Simulation summary

With rev-vdW-DF2, we obtain for the band of the antisymmetric Hf-Cl stretch of Cl bonded to Hf (mixed with the motion of the slab's own bonds; 2 modes per cell) at the reacting site after the step O-H* + HfCl4 → O-HfCl3* + HCl on Si0.5Ge0.5(100) with OH bonded to each dimer's Si and H bonded to its Ge, alternating from side to side along the dimer row (simulation cell of 1.2 nm²) (remark: one random arrangement of the alloy; the product may have lower forms) an average length of the bonds undergoing the stretching vibration of 2.328 Å. Calculations on the band of the symmetric Si-C stretch of CH3 bonded to Si (mixed with the Al-N stretch of N bonded to three Al and Si; skeletal bend at Al bonded to four N; the higher in wavenumber of 2 such; one mode per cell) at the reacting site after the step SiMe3(NMe2) → SiMe3* + NMe2* on bare AlN(10-10) surface (simulation cell of 0.9 nm²) with r2SCAN+rVV10 (remark: the product may have lower forms) yield an average length of the bonds undergoing the stretching vibration of 1.867 Å and a k∥ (Cartesian, interatomic, along the bond) of 14.5 eV/Å². Calculations on the band of the Hf-Cl stretch of Cl bonded to Hf (one mode per cell) at the reacting site before the step O-H* + O-HfCl3* → (O)2HfCl2* + HCl (earlier: HfCl4 binds at O-H and loses Cl as HCl) on hydroxylated m-ZrO2(-111) surface at a bridging OH coverage of 4.5 nm⁻² (simulation cell of 1.3 nm²) with PBEsol yield an average length of the bonds undergoing the stretching vibration of 2.380 Å. With rev-vdW-DF2, we obtain for the band of the Ru-C stretch of CH bonded to two C and Ru (mixed with the skeletal bend at CH bonded to two C and Ru; the lower in wavenumber of 2 such; one mode per cell) at the reacting site after the step Ru(chd)(CO)3 → Ru(chd)(CO)2* + CO (chd = 1,3-cyclohexadiene) on hydroxylated (0001) surface of α-Al2O3 at a bridging OH coverage of 15.3 nm⁻² (simulation cell of 1.4 nm²) (remark: the product may have lower forms) an average length of the bonds undergoing the stretching vibration of 2.209 Å. Calculations on the band of the symmetric Hf-O stretch of OH bonded to two Hf (mixed with the Hf-O stretch of OH bonded to Hf; one mode per cell) on amorphous HfO2 with 6.7 OH/nm² (simulation cell of 1.2 nm²) with PBEsol (remark: one small patch, and a learned potential made the glass) yield an average length of the bonds undergoing the stretching vibration of 2.111 Å. With r2SCAN+rVV10, we obtain for the band of the S-H stretch of hydrogen-bonded SH2 bonded to Zn (the lower in wavenumber of 2 such; one mode per cell) at the reacting site before the step S-H* + MoO2Cl2 → S-MoO2Cl* + HCl on cubic (zinc-blende) ZnS(110) with H2S adsorbed two-thirds molecularly and one-third dissociatively as SH and H, at one molecule per surface Zn site (simulation cell of 1.2 nm²) an average length of the bonds undergoing the stretching vibration of 1.381 Å, a k∥ (Cartesian, interatomic, along the bond) of 17.4 eV/Å² and a HB length (H...S) of 2.19 Å. With PBEsol, we obtain for the band of the Si-S stretch of S bonded to Ge and Si (one mode per cell) at the reacting site after the step S-H* + SiMe3(NMe2) → S-SiMe3* + HNMe2 on (SH + H)/Ge(100)-(2×1) with one pair on every dimer and all pairs oriented alike along the row (simulation cell of 1.3 nm²) (remark: the product may have lower forms) an average length of the bonds undergoing the stretching vibration of 2.182 Å. With rev-vdW-DF2, we obtain for the band of the antisymmetric C-H stretch of CH3 bonded to Al and Ru (one mode per cell) at the reacting site after the step AlMe3 → AlMe2* + Me* on pristine Ru(0001) slab (simulation cell of 1.0 nm²) (remark: the product may have lower forms) an average length of the bonds undergoing the stretching vibration of 1.108 Å. With r2SCAN+rVV10, we obtain for the band of the O-H stretch of OH bonded to Si (the higher in wavenumber of 2 such; one mode per cell) at the reacting site after the step O-HfCl3* + Me2NNH2 → O-HfCl2(NHNMe2)* + HCl (earlier: HfCl4 binds at O-H and loses Cl as HCl) on OH-terminated α-cristobalite SiO2(101) with 4.9 single Si-OH groups per nm² (simulation cell of 1.6 nm²) (remark: the product may have lower forms) an average length of the bonds undergoing the stretching vibration of 0.960 Å and a k∥ (Cartesian, interatomic, along the bond) of 50.7 eV/Å². With r2SCAN+rVV10, we obtain for the band of the C-H stretch of CH3 bonded to C (the lower in wavenumber of 2 such; one mode per cell) at the reacting site after the step ZnEt2 → ZnEt* + Et* on pristine Mo(110) slab (simulation cell of 1.1 nm²) (remark: the product may have lower forms) an average length of the bonds undergoing the stretching vibration of 1.155 Å and a k∥ (Cartesian, interatomic, along the bond) of 16.0 eV/Å². Calculations on the band of the Si-B stretch of BH2 bonded to Si (one mode per cell) at the reacting site after the step BH3(g) → BH2* + H* (at the two atoms of one dimer (bare Si and bare Si)) on clean Si(001)-(2×1) surface (simulation cell of 2.4 nm²) with rev-vdW-DF2 (remark: the product may have lower forms) yield an average length of the bonds undergoing the stretching vibration of 1.948 Å. Calculations on the band of the Si-N stretch of NH2 bonded to Si (2 modes per cell) at the reacting site before the step N-H* + SiMe2(NMe2)2 → N-SiMe(NMe2)2* + CH4 on (0001)-oriented β-Si3N4 with 6.0 NH2 and 6.0 NH surface species per nm² (simulation cell of 1.5 nm²) with r2SCAN+rVV10 yield an average length of the bonds undergoing the stretching vibration of 1.728 Å and a k∥ (Cartesian, interatomic, along the bond) of 20.2 eV/Å². With r2SCAN+rVV10, we obtain for the band of the O-H stretch of hydrogen-bonded OH bonded to Hf and In (one mode per cell) at the reacting site before the step O-HfCl3* + H2O → O-HfCl2(OH)* + HCl (earlier: HfCl4 binds at O-H and loses Cl as HCl) on amorphous InGaZnO4 with 6.9 OH/nm² (simulation cell of 1.2 nm²) (remark: one small patch, and a learned potential made the glass; other bonds also changed, which the equation doesn't show) an average length of the bonds undergoing the stretching vibration of 1.026 Å, a k∥ (Cartesian, interatomic, along the bond) of 23.9 eV/Å² and a HB length (H...O) of 1.51 Å. With PBEsol, we obtain for the band of the symmetric C-H stretch of CH3 bonded to Pt (3 modes per cell) at the reacting site after the step Pt(MeCp)Me3 → C9H15Pt* + H* (Pt(MeCp)Me3 dissociates at a C-H bond of the ring's methyl) on iridium(111) carrying a quarter monolayer of oxygen in fcc hollows, (2×2) (simulation cell of 1.0 nm²) (remark: the product may have lower forms) an average length of the bonds undergoing the stretching vibration of 1.102 Å. Calculations on the band of the C-H stretch of CH bonded to two C and Ta (one mode per cell) at the reacting site after the step RuCp2 → Ru(C5H5)* + C5H5* on pristine Ta(110) slab (simulation cell of 1.2 nm²) with rev-vdW-DF2 (remark: the product may have lower forms) yield an average length of the bonds undergoing the stretching vibration of 1.090 Å. With r2SCAN+rVV10, we obtain for the band of the O-H stretch of hydrogen-bonded OH bonded to Ti (the higher in wavenumber of 2 such; one mode per cell) on hydroxylated anatase TiO2(001), with 4.7 terminal OH per nm² (1.3 nm² cell) (remark: the real surface's full reconstruction is left out) an average length of the bonds undergoing the stretching vibration of 0.997 Å, a k∥ (Cartesian, interatomic, along the bond) of 32.8 eV/Å² and a HB length (H...O) of 1.60 Å. With r2SCAN+rVV10, we obtain for the band of the antisymmetric Hf-N stretch of N bonded to two C and Hf (mixed with the rock of CH3 bonded to N; symmetric N-C stretch of CH3 bonded to N; 2 modes per cell) at the reacting site after the step Si-H* + Hf(NMe2)4 → Si-Hf(NMe2)3* + HNMe2 on 4H-SiC(0001) with one Si–H bond at every outermost Si atom (simulation cell of 1.0 nm²) (remark: the product may have lower forms) an average length of the bonds undergoing the stretching vibration of 2.020 Å, a k∥ (Cartesian, interatomic, along the bond) of 18.8 eV/Å² and a contribution of the assigned motion to the band of 43 %. Calculations on the band of the symmetric N-C stretch of CH3 bonded to N (4 modes per cell) at the reacting site after the step Hf(NMe2)4 → Hf(NMe2)3* + NMe2* on bare GaN(10-10) (1.0 nm² cell) with PBEsol (remark: the product may have lower forms) yield an average length of the bonds undergoing the stretching vibration of 1.461 Å. Calculations on the band of the antisymmetric Zn-O stretch of O bonded to four Zn (8 modes per cell) on fluorinated wurtzite ZnO(10-10), with 11.9 F per nm² (simulation cell of 1.3 nm²) with r2SCAN+rVV10 yield an average length of the bonds undergoing the stretching vibration of 1.965 Å and a k∥ (Cartesian, interatomic, along the bond) of 6.3 eV/Å². Calculations on the band of the antisymmetric Mo-C stretch of C bonded to Mo and O (3 modes per cell) at the reacting site after the step Mo(CO)6 → Mo(CO)5* + CO* on pristine Cu(111) slab (simulation cell of 0.9 nm²) with r2SCAN+rVV10 (remark: the product may have lower forms) yield an average length of the bonds undergoing the stretching vibration of 2.059 Å and a k∥ (Cartesian, interatomic, along the bond) of 4.4 eV/Å². With rev-vdW-DF2, we obtain for the band of the symmetric Si-C stretch of CH3 bonded to Si (one mode per cell) at the reacting site after the step SiMe3(NMe2) → SiMe3* + NMe2* on pristine Ag(111) slab (simulation cell of 1.2 nm²) (remark: the product may have lower forms) an average length of the bonds undergoing the stretching vibration of 1.901 Å. Calculations on the band of the antisymmetric Ga-N stretch of N bonded to two C and two Ga (mixed with the skeletal bend at N bonded to two C and two Ga; skeletal bend at Ga bonded to N and three O; one mode per cell) at the reacting site after the step SiMe3(NMe2) → SiMe3* + NMe2* on pristine (010) face of beta-Ga2O3 (simulation cell of 1.4 nm²) with r2SCAN+rVV10 (remark: the product may have lower forms) yield an average length of the bonds undergoing the stretching vibration of 2.021 Å, a k∥ (Cartesian, interatomic, along the bond) of 5.9 eV/Å² and a contribution of the assigned motion to the band of 24 %.